Simulation summary

Task: estimate the r²SCAN+rVV10 result for Sn_4 cluster on the clean RuO2(110) surface (unreacted with the surface) (remark: this method missed its lab check; the slab's magnetism may be an artefact; the heaped form may be barely stable, or a saddle).
Answer: energy of the heaped or upright form less the flat-lying form 1.67 eV

Q: What does r²SCAN+rVV10 give for a 6-atom Zn cluster on monolayer h-BN (unreacted with the surface) (remark: this method missed its lab check; a larger cell may hold a lower, longer shape)?
A: The energy of the heaped or upright form less the flat-lying form is -0.19 eV.

Task: estimate the DFT (PBEsol) result for Re_3 cluster adsorbed on a freestanding MoS2 monolayer with a top-side S vacancy concentration of 1/16 (unreacted with the surface) (remark: the same calculation in r2SCAN+rVV10 missed its lab check; rests on an intact structure that is metastable against reacting with the surface; the flat form isn't level).
Answer: energy of the heaped or upright form less the flat-lying form 0.36 eV

Task: estimate the r²SCAN+rVV10 result for Ag_4 cluster on clean Si-Co-Si-trilayer-terminated CoSi2(111) (unreacted with the surface) (remark: this method missed its lab check).
Answer: energy of the heaped or upright form less the flat-lying form 0.74 eV

Q: What does r²SCAN+rVV10 give for a 6-atom Nb cluster on Rh(111) (unreacted with the surface) (remark: this method missed its lab check; the program warned about an electronic state; the slab's magnetism may be an artefact)?
A: The energy of the heaped or upright form less the flat-lying form is 1.19 eV.

Q: What does DFT (PBEsol) give for Nb_5 cluster on the clean GaAs(110) surface (unreacted with the surface) (remark: the same calculation in r2SCAN+rVV10 missed its lab check; an atom lies within the surface; rests on an intact structure that is metastable against reacting with the surface; the flat form isn't level)?
A: The energy of the heaped or upright form less the flat-lying form is -1.36 eV.

Q: What does HSE06+D3(BJ)//r²SCAN+rVV10 give for Nb_6 on bare Ge(100)-p(2×2) with tilted (buckled) dimers (unreacted with the surface) (remark: the same calculation in r2SCAN+rVV10 missed its lab check; an atom lies within the surface; may include a change of the surface itself; a larger cell may hold a lower, longer shape; rests on an intact structure that is metastable against reacting with the surface; the flat form isn't level)?
A: The energy of the heaped or upright form less the flat-lying form is -0.87 eV.

Task: estimate the DFT (PBEsol) result for a 5-atom Re cluster on Ta(110) (unreacted with the surface) (remark: the same calculation in r2SCAN+rVV10 missed its lab check).
Answer: energy of the heaped or upright form less the flat-lying form 2.07 eV

Q: What does rev-vdW-DF2 give for a 6-atom W cluster on bare hexagonal La2O3(0001) (unreacted with the surface) (remark: the same calculation in r2SCAN+rVV10 missed its lab check; rests on an intact structure that is metastable against reacting with the surface; the program warned about an electronic state; the flat form isn't level)?
A: The energy of the heaped or upright form less the flat-lying form is -0.71 eV.

Q: What does HSE06+D3(BJ)//r²SCAN+rVV10 give for Bi_4 on single-layer MoTe2 (unreacted with the surface) (remark: the same calculation in r2SCAN+rVV10 missed its lab check)?
A: The energy of the heaped or upright form less the flat-lying form is -1.32 eV.

Q: What does DFT (PBEsol) give for a Ru cluster of 5 atoms on the Si(111) surface, each top Si site bearing a single CH3 (unreacted with the surface) (remark: the same calculation in r2SCAN+rVV10 missed its lab check; may include a change of the surface itself; an atom lies within the surface; the lowest form lies wholly beneath the top layer; the two forms lie at unlike depths, so it's no preference of shape; the flat form isn't level)?
A: The energy of the heaped or upright form less the flat-lying form is 15.35 eV.

Task: estimate the RPBE result for Nb_5 cluster on the clean RuAl(110) surface (unreacted with the surface) (remark: the same calculation in r2SCAN+rVV10 missed its lab check).
Answer: energy of the heaped or upright form less the flat-lying form 0.80 eV